Zn2SnO4 (P4122), Al on Zn's site, on the 4a site with 6 O neighbours at a mean 2.13 Å, with the pure elements as reservoirs
functional: rev-vdW-DF2 with HSE06 band edges
remark: not checked against measurements
formation energy for EF in the middle of the band gap: -4.88 eV
favored charge state for the Fermi level at the gap center: 1 e

β-silicon nitride (P6_3/m, hexagonal), Zn interstitial defect (Zn_i), atoms exchanged with reservoirs of the pure elements
functional: HSE06
remark: a lower state may be missing; not checked against measurements
formation energy for EF in the middle of the band gap: 4.11 eV
favored charge state for the Fermi level at the gap center: 1 e
formation energy in the +2 charge state with the Fermi level at the valence band maximum: -1.27 eV
formation energy in the +1 charge state with the Fermi level at the valence band maximum: 1.22 eV
formation energy in the 0 charge state with the Fermi level at the valence band maximum: 4.25 eV
formation energy in the -2 charge state with the Fermi level at the valence band maximum: 14.54 eV